[rev-vdW-DF2 on r2SCAN+rVV10 geometries] amorphous Si36O75H6 cell representing SiO2 with one OH per six silicon atoms, one He atom, at one cell's lowest site, centred 3.2 Å from the nearest atom of the undisturbed glass, closest contacts He to O 3.20 Å and He to O 3.35 Å (remark: not checked against measurements; the glass is a bond-switching model): dissolution energy (referenced to the free gas, negative if favorable) = -0.06 eV
[PBE0-D3(BJ) on r2SCAN+rVV10 geometries] hydrogenated amorphous silicon carbonitride (a-SiCN:H, 21 at.% H, Si46N32C26H28 cell), one NO molecule, at one cell's lowest site, centred 2.16 Å from the nearest atom of the undisturbed glass, closest contact O to H 2.21 Å (remark: not checked against measurements; the glass is a bond-switching model; the search can miss sites where the gas takes an electron or reacts; for the intact gas, which may also react with the glass): dissolution energy (referenced to the free gas, negative if favorable) = 0.00 eV
[r2SCAN on r2SCAN+rVV10 geometries] amorphous phase of ZrO2, one He atom, at one cell's lowest site, centred 2.38 Å from the nearest atom of the undisturbed glass, closest contact He to O 2.41 Å (remark: not checked against measurements; a learned potential made the glass): dissolution energy (referenced to the free gas, negative if favorable) = 0.22 eV
[r2SCAN] AlRu in Pm-3m, cubic, Sn substitutional on Al, rich limits set by the pure elements or spontaneous vacancies, ignoring other compounds (remark: not checked against measurements): dissolution energy of Sn from bulk Sn (Ru-rich) = -0.19 eV, dissolution energy of Sn from bulk Sn (Al-rich) = 1.23 eV
[optB86b-vdW on r2SCAN geometries] Ti5Si3 in P6_3/mcm, hexagonal, Zn substitutional on Ti, the lowest of the inequivalent sites (remark: not checked against measurements): E_sol(Zn), μ_Zn = E_bulk(Zn), μ_Ti = E_bulk(Ti) = 1.77 eV
[r2SCAN+rVV10 on r2SCAN geometries] Rh interstitial in a-Al2O3, charge +3, Fermi level at mid-gap, mean over cells' lowest sites (remark: not checked against measurements; a learned potential made the glass): solution energy referenced to bulk Rh = 5.19 eV, dissolution energy with respect to a free Rh atom = -0.60 eV
[PBE0-D3(BJ) on r2SCAN+rVV10 geometries] hydrogenated amorphous silicon carbonitride (a-SiCN:H, 39 at.% H, Si36N22C28H54 cell), one HF molecule, at one cell's lowest site, centred 1.89 Å from the nearest atom of the undisturbed glass, closest contact H to N 1.34 Å (remark: not checked against measurements; the glass is a bond-switching model; for the intact gas, which may also react with the glass): dissolution energy (referenced to the free gas, negative if favorable) = -0.63 eV
[PBEsol on r2SCAN geometries] Mo in Im-3m, cubic, substitutional Al (remark: not checked against measurements): solution energy of Al relative to bulk Al = -0.61 eV
[RPBE on rescaled r2SCAN geometries] HfN in Fm-3m, cubic, hydrogen trapped by the hafnium vacancy, H next to 1 N, including the vacancy's formation, H taken from H2 gas, removed Hf referred to the pure element (remark: not checked against measurements): heat of solution without zero-point correction = 2.28 eV, E_sol incl. r2SCAN ZPE = 2.43 eV
[r2SCAN+rVV10 on r2SCAN geometries] a-SiOₓ, x = 1.5, with a single In interstitial, charge +3, Fermi level at mid-gap, mean over cells' lowest sites (remark: not checked against measurements; the glass is a bond-switching model; charge or spin leaves the guest in some cells): solution energy referenced to bulk In = 5.93 eV, dissolution energy with respect to a free In atom = 3.29 eV
[PBEsol on rescaled r2SCAN geometries] Ir in Fm-3m, cubic, bound vacancy–iodine pair, I next to 12 Ir, including the vacancy's formation, I taken from I2 gas (remark: not checked against measurements): heat of solution without zero-point correction = 4.16 eV, E_sol incl. r2SCAN ZPE = 4.17 eV
[RPBE on rescaled r2SCAN geometries] TiN in Fm-3m, cubic, hydrogen trapped by the titanium vacancy, H next to 1 N, including the vacancy's formation, H taken from H2 gas, removed Ti referred to the pure element (remark: not checked against measurements): heat of solution without zero-point correction = 3.44 eV, E_sol incl. r2SCAN ZPE = 3.60 eV
[PBEsol on rescaled r2SCAN geometries] Al3Ti in I4/mmm, tetragonal, B interstitial, most stable site, B taken from B2H6 with release of H2 (remark: not checked against measurements): heat of solution without zero-point correction = 1.01 eV, E_sol incl. r2SCAN ZPE = 0.70 eV
[RPBE on r2SCAN geometries] Ta2N in P-31m, trigonal, Sn substitutional on N, the lowest of the inequivalent sites (remark: not checked against measurements): Sn impurity formation energy, referenced to bulk Sn and N2 = 9.40 eV
[rev-vdW-DF2 on r2SCAN+rVV10 geometries] amorphous phase of Si4O5N2, one CO molecule, at one cell's lowest site, centred 2.69 Å from the nearest atom of the undisturbed glass, closest contact C to O 2.78 Å (remark: not checked against measurements; a learned potential made the glass; for the intact gas, which may also react with the glass): dissolution energy (referenced to the free gas, negative if favorable) = -0.05 eV
[PBEsol on r2SCAN geometries] extra magnesium atom in organosilicate glass (SiCOH) with one methyl group per three Si, charge 0, mean over cells' lowest sites (remark: not checked against measurements; the glass is a bond-switching model): solution energy referenced to bulk Mg = 0.77 eV, dissolution energy with respect to a free Mg atom = -0.94 eV